Simulation summary

Q: What does PET-OMat-S (machine-learned potential) give for Rb2Pt3Se4 in Fmmm?
A: The ΔEf is -0.68 eV per atom.

Task: estimate the N12 result for CaCoAuSi2 in I-4m2.
Answer: magnetic moment per atom 0.19 Bohr magnetons per atom

Task: estimate the HSE06 result for Ca2Rh2SiGeN2 in P21/m (2 + 2 superlattice).
Answer: average DOS within approximately ±0.4 eV of the Fermi level 0.139 states/eV per atom

Q: What does LDA give for In2GaAlSb2As2 in Cm (4 + 4 superlattice)?
A: The mean atomic volume is 28.1 Å^3/atom.

Task: estimate the r2SCAN result for LiMgIr4Sn4 in P21/m (2 + 2 superlattice).
Answer: mass density 11.44 g/cm3, mean nearest-neighbour (NN) spacing 2.668 angstrom, a-axis lattice constant 8.825 angstrom, lattice parameter b 4.315 angstrom, cell length c 9.722 angstrom and β (conventional cell) 90.05 deg

Task: estimate the WC result for HfTi6In in P-6m2.
Answer: theoretical E_gap 0.00 eV

Q: What does r2SCAN give for Zr2Al in Cmcm?
A: The average DOS within approximately ±0.4 eV of the Fermi level is 0.848 states/eV per atom.

Q: What does PBEsol+DMFT give for VPt2Ga in P6_3/mmc?
A: The largest screened d-shell local moment in the paramagnetic phase is 0.997 μB, the maximum instantaneous local moment of a d shell is 2.165 μB and the quasiparticle mass enhancement is 1.789.

Task: estimate the MACE-MPA-0 (machine-learned potential) result for TaTiCo2Pt2Al2 in Pmm2 ((1,1) superlattice).
Answer: ΔEf -0.58 eV per atom

Task: estimate the PBEsol result for CrRh5 in P4/mmm.
Answer: average DOS within approximately ±0.4 eV of the Fermi level 1.199 states/eV per atom

Q: What does rev-vdW-DF2 give for TaSnS3Se in Pmc2_1?
A: The ΔEf is -0.64 eV per atom.

Q: What does PBEsol+DMFT give for NiSnSb2 in P3m1?
A: The theoretical E_gap is 0.00 eV.

Q: What does PET-OMat-S (machine-learned potential) give for MnMoCo2Ni4 in P4/mmm (2 + 2 superlattice)?
A: The ΔEf is -0.03 eV per atom.

Task: estimate the HISS result for ordered Ta0.5Nb0.5N in Pmma ((1,1) superlattice).
Answer: theoretical E_gap 0.00 eV

Q: What does SevenNet-0 (machine-learned potential) give for LaNiSiN in P4/nmm?
A: The mean atomic volume is 15.3 Å^3/atom.

Task: estimate the PBEsol result for Ta2W in P4/mmm.
Answer: average DOS within approximately ±0.4 eV of the Fermi level 0.921 states/eV per atom

Task: estimate the r²SCAN-L result for Y3CdN in P4/mmm.
Answer: average DOS within approximately ±0.4 eV of the Fermi level 0.981 states/eV per atom

Task: estimate the SevenNet-0 (machine-learned potential) result for ordered NbTaAl0.5Ga0.5 in P-6m2 ((1,1) superlattice).
Answer: ΔEf -0.23 eV per atom

Q: What does HSE12 give for ReSTe in F-43m?
A: The theoretical E_gap is 0.75 eV.

Task: estimate the LDA result for L12 TiPd3.
Answer: average DOS within approximately ±0.4 eV of the Fermi level 0.914 states/eV per atom

Q: What does LDA give for Hf2AuAl in I4/mmm?
A: The average DOS within approximately ±0.4 eV of the Fermi level is 0.821 states/eV per atom.

Task: estimate the r2SCAN result for ordered Sn0.5Ge0.5Se0.25S0.25Te0.5 in Pm ((1,1) superlattice) (remark: doubtful).
Answer: electron effective mass 0.28 m₀

Q: What does PET-OMat-S (machine-learned potential) give for FeCo3Ga2 in Cmmm?
A: The mean atomic volume is 11.8 Å^3/atom.

Task: estimate the TM result for U2BiSbTe2 in P-4m2 ((1,1) superlattice).
Answer: average DOS within approximately ±0.4 eV of the Fermi level 1.139 states/eV per atom, electron spin polarization in an energy window around EF 78.68 % and maximum local spin moment 2.553 μB

Q: What does r2SCAN give for HfTaSi in Pnma (remark: doubtful: two programs disagree under PBEsol)?
A: The optical extinction coefficient at a wavelength of 589 nm is 2.845 and the optical extinction coefficient at a wavelength of 193 nm is 2.009.

Q: What does r2SCAN give for Sc4FeCo in I422?
A: The ΔEf is -0.02 eV per atom.

Q: What does PBEsol give for HfIn3 in I4/mmm?
A: The average DOS within approximately ±0.4 eV of the Fermi level is 0.320 states/eV per atom.

Q: What does r²SCAN+D3(BJ) give for beta-RbCuC2 (remark: doubtful: it includes the strain energy of another functional's geometry)?
A: The ΔEf is 0.25 eV per atom.

Task: estimate the optB88-vdW result for ordered PbCd0.5Hg0.5S1.5Se0.5 in R3m ((1,1) superlattice) (remark: doubtful: it includes the strain energy of another functional's geometry).
Answer: ΔEf -0.62 eV per atom

Q: What does PBEsol give for KTiO3 in C2/m?
A: The ΘD (elastic) is 543.8 K.

Q: What does PBEsol+SOC give for CuNi in P-3m1 ((2,2) superlattice)?
A: The magnetic moment per atom is 0.18 Bohr magnetons per atom.

Q: What does PBEsol give for TiCoNiAl2 in Pm ((1,1) superlattice)?
A: The ΔEf is -0.23 eV per atom.